We ran r²SCAN+rVV10 on ordered GeS0.5Se1.5 [P-3m1, No. 164] and found that its volume is 22 Å³/atom.

When SnPb3 [R3m] is calculated with PET-OMat-S (machine-learned potential), the volume is 42 Å³/atom.

When ZnInPS [R3m, No. 160] is calculated with r²SCAN, the volume is 23 Å³/atom.

When YScInN3 [P3m1, No. 156] (-1% biaxial strain in the (0001) plane) is calculated with r²SCAN, the volume is 13 Å³/atom.